One HCl molecule in SiO2 (amorphous, densified) (at one cell's lowest site, centred 2.38 Å from the nearest atom of the undisturbed glass, closest contact H to O 1.89 Å, at rest) was studied in r²SCAN+rVV10 (remark: the glass is a bond-switching model; for the intact gas, which may also react with the glass), where its Bader charge q_mol of the molecule equals 0.01 e, its molecular bond length equals 1.296 Å, its Δr_max of the host atoms equals 0.41 Å and its glass strain energy equals 0.30 eV.

One HF molecule in amorphous porous organosilicate (SiCOH) with a 2:3 molar ratio of methyl groups to silicon (Si27C18O45H54 structural model) (at one cell's bottleneck, centred 2.18 Å from the nearest atom of the undisturbed glass, closest contact H to H 2.25 Å, at the transition state) was studied in r²SCAN+rVV10 (remark: the glass is a bond-switching model; a lower path may be missing), where its Bader charge q_mol of the molecule equals -0.02 e, its molecular bond length equals 0.937 Å, its Δr_max of the host atoms equals 0.56 Å and its glass strain energy equals 0.08 eV.